DFT results

Calculations on C22H32N2O11 [P1, No. 1] with r2SCAN+rVV10 yield a mean Bader charge (C) of 0.36 e, a mean Bader charge (H) of 0.25 e, a mean Bader charge (O) of -1.25 e and a mean Bader charge (N) of -1.15 e. With r2SCAN, we obtain for ScNi2P2 [P4/nmm, No. 129] a mean Bader charge (Sc) of 1.65 e, a mean Bader charge (Ni) of -0.15 e and a mean Bader charge (P) of -0.67 e. Calculations on NH4BAsO4F [Cc, No. 9] with r2SCAN+rVV10 yield a mean Bader charge (N) of -1.16 e, a mean Bader charge (H) of 0.50 e, a mean Bader charge (B) of 2.46 e, a mean Bader charge (As) of 2.86 e, a mean Bader charge (O) of -1.33 e and a mean Bader charge (F) of -0.86 e. Calculations on tongbaite (Cr3C2) with r2SCAN yield a mean Bader charge (Cr) of 1.00 e and a mean Bader charge (C) of -1.50 e. With r2SCAN, we obtain for Ca3Mg2Al9 [Immm] a mean Bader charge (Ca) of 1.32 e, a mean Bader charge (Mg) of 1.46 e and a mean Bader charge (Al) of -0.76 e. Calculations on SrMnGaP [P4/nmm, No. 129] with r2SCAN+rVV10 yield a mean Bader charge (Sr) of 1.37 e, a mean Bader charge (Mn) of 0.74 e, a mean Bader charge (Ga) of -0.52 e and a mean Bader charge (P) of -1.58 e. Calculations on ScNiIr2 [P4/mmm, No. 123] with r2SCAN yield a mean Bader charge (Sc) of 1.61 e, a mean Bader charge (Ni) of -0.02 e and a mean Bader charge (Ir) of -0.79 e. With r2SCAN, we obtain for Ta2Ru3Si2 [R3m, No. 160] a mean Bader charge (Ta) of 1.46 e, a mean Bader charge (Ru) of -1.02 e and a mean Bader charge (Si) of 0.06 e. Calculations on CrNi6Zn [P4/mmm] with r2SCAN yield a mean Bader charge (Cr) of 0.87 e, a mean Bader charge (Ni) of -0.20 e and a mean Bader charge (Zn) of 0.30 e. Calculations on Na2BeSnCl6 [R3, No. 146] with r2SCAN+rVV10 yield a mean Bader charge (Na) of 0.89 e, a mean Bader charge (Be) of 1.72 e, a mean Bader charge (Sn) of 1.26 e and a mean Bader charge (Cl) of -0.79 e. With r2SCAN, we obtain for Mg8Cu2Zn [Immm, No. 71] a mean Bader charge (Mg) of 1.37 e, a mean Bader charge (Cu) of -3.84 e and a mean Bader charge (Zn) of -3.31 e. Calculations on Bi8Se9 [R-3m, No. 166] with r2SCAN+rVV10 yield a mean Bader charge (Bi) of 0.84 e and a mean Bader charge (Se) of -0.75 e. Calculations on TeSe2 [C2/m, No. 12] with r2SCAN+rVV10 yield a mean Bader charge (Te) of 0.43 e and a mean Bader charge (Se) of -0.21 e. Calculations on Sc4SnGe2 [I-42d, No. 122] with r2SCAN yield a mean Bader charge (Sc) of 1.49 e, a mean Bader charge (Sn) of -1.91 e and a mean Bader charge (Ge) of -2.03 e. Calculations on CuAuZn3 [P21/m, No. 11] with r2SCAN yield a mean Bader charge (Cu) of -0.17 e, a mean Bader charge (Au) of -0.62 e and a mean Bader charge (Zn) of 0.26 e. Calculations on Au5Al [Cmmm, No. 65] with r2SCAN yield a mean Bader charge (Au) of -0.35 e and a mean Bader charge (Al) of 1.76 e. Calculations on PdPt2Bi2 [R-3m] with r2SCAN yield a mean Bader charge (Pd) of -0.30 e, a mean Bader charge (Pt) of -0.54 e and a mean Bader charge (Bi) of 0.69 e. With r2SCAN, we obtain for RbNaScF5 [C2/c, No. 15] a mean Bader charge (Rb) of 0.92 e, a mean Bader charge (Na) of 0.91 e, a mean Bader charge (Sc) of 2.25 e and a mean Bader charge (F) of -0.81 e. Calculations on Rb3Pr2PmS6 [C2/m, No. 12] with r2SCAN+rVV10 yield a mean Bader charge (Rb) of 0.80 e, a mean Bader charge (Pr) of 1.97 e, a mean Bader charge (Pm) of 1.96 e and a mean Bader charge (S) of -1.38 e. With r2SCAN, we obtain for Zr2TaC2 [C2/c, No. 15] a mean Bader charge (Zr) of 1.58 e, a mean Bader charge (Ta) of 1.14 e and a mean Bader charge (C) of -2.15 e. Calculations on Cs4CeY3Se8 [R-3m, No. 166] with r2SCAN+rVV10 yield a mean Bader charge (Cs) of 0.77 e, a mean Bader charge (Ce) of 1.81 e, a mean Bader charge (Y) of 1.98 e and a mean Bader charge (Se) of -1.36 e. Calculations on BaZrMoN4 [P21/m, No. 11] with r2SCAN yield a mean Bader charge (Ba) of 1.52 e, a mean Bader charge (Zr) of 2.37 e, a mean Bader charge (Mo) of 2.11 e and a mean Bader charge (N) of -1.50 e. Calculations on La2InO2 [I4/mmm, No. 139] with r2SCAN yield a mean Bader charge (La) of 1.92 e, a mean Bader charge (In) of -1.10 e and a mean Bader charge (O) of -1.37 e. With r2SCAN, we obtain for V5Mo4Al [P4/mmm, No. 123] a mean Bader charge (V) of 0.58 e, a mean Bader charge (Mo) of -0.70 e and a mean Bader charge (Al) of -0.08 e.